Computed values

At the HSE12s+SOC level, BiIn2Se (space group C2/m) shows a mean atomic volume of 28 Å³ per atom.